compound; space group; case; method; Cl height above the topmost atom of the film [Å]; shortest Cl(ads)–Ta interatomic distance [Å]
tantalum(III) nitride; P-6m2; free-standing (0001) slab, 1.3 nm thick,, 9 atomic layers, both faces Ta-terminated, with 6.7 Cl atoms/nm² adsorbed in an ordered layer on the top face; r²SCAN; 1.79; 2.50